Computed values

## Mn5GeSi2 [Cmcm]
r²SCAN results
largest atom-resolved magnetic moment: 3.36 μ_B
volume magnetization μ_0M: 1.60 T
spin polarization ratio at the Fermi energy (absolute value): 6 %
energy advantage of parallel spin alignment over the best alternative arrangement: 25 meV per magnetic atom

## rhombohedral TiZr3Nd4O14 [R-3m, #166]
r²SCAN results
K_0: 181 GPa

## (0001) trigonal Zr3HfC2 surface [P-3m1, #164]
r²SCAN results
work function: 4.6 eV

## orthorhombic Al8SiO14 [Pmc2_1, #26]
r²SCAN results
volume per atom: 11 Å³ per atom

## orthorhombic GaMn3V2 [Cmmm, #65]
r²SCAN results
largest atom-resolved magnetic moment: 3.16 μ_B
volume magnetization μ_0M: 0.59 T
spin polarization ratio at the Fermi energy (absolute value): 39 %

## Cu5O2(AsO4)2 [P-1], (10-1) surface
r²SCAN+U results
γ_surf: 0.7 J m⁻²

## orthorhombic InRbH2 [Cmcm, #63], neutral In monovacancy, In-rich growth conditions
r²SCAN+rVV10 results
E_form: 1.7 eV

## monoclinic Sb2F7 [P2_1/m, #11], H interstitial
r²SCAN+rVV10, against HSE06's band edges results
deepest defect level measured from the nearest band edge: 2.33 eV
donor ionization energy: 2.33 eV
acceptor energy level E_A measured from the top of the valence band: 3.02 eV
formation energy of H_i⁺ at the VBM: -2.20 eV

## monoclinic Pt2NiTe2 [C2/c, #15]
r²SCAN+rVV10 results
magnetic moment per atom: 0.0 μB/atom

## orthorhombic V2TiO4 [Cmmm, #65]
r²SCAN+rVV10 results
largest atom-resolved magnetic moment: 1.91 μ_B
volume magnetization μ_0M: 0.00 T
energy advantage of parallel spin alignment over the best alternative arrangement: -292 meV per magnetic atom

## Th2S3-type Ti2O3 [Pnma], neutral Ti vacancy
r²SCAN+U results
vacancy-induced Δμ_tot: 0.00 μ_B

## cubic Fe14VGe [Pm-3m, #221]
r²SCAN results
K_0: 163 GPa

## orthorhombic AgB3O5 [Pna2_1, #33]
r²SCANh results
magnetic moment per atom: 0.0 μB/atom

## (010) orthorhombic NiTb2BaO5 surface [Immm, #71]
the study of adsorption in HSE06 (starting from r²SCAN's structures) results
H adsorption energy (HSE06): -0.47 eV

## orthorhombic AlGaMg28Cu2O32 [Cmmm, #65]
DD-r²SCANH with spin-orbit coupling results
calculated bandgap energy: 4.2 eV

## InGaAsP [R3m], (10-11) surface
r²SCAN results
γ_surf: 0.9 J m⁻²